Calculated properties

anatase (titanium dioxide), cobalt substitutional on titanium (Co_{Ti}), net charge -1, S = 2 spin state, roughly Cs-symmetric by PBEsol on HSE06 geometries -> total spin population on the Co atoms 2.90 electrons, total spin population on the O atoms 0.94 electrons, total spin population on the Ti atoms 0.16 electrons
HfZrO4 (Pc), Co on Hf's site, polar orthorhombic phase, Hf and Zr in alternate (001) planes, charge -3, spin 1, about C1 symmetry by r²SCAN on HSE06 geometries -> total spin population on the Co atoms 2.02 electrons, total spin population on the Hf atoms -0.01 electrons, total spin population on the O atoms 0.06 electrons, total spin population on the Zr atoms -0.08 electrons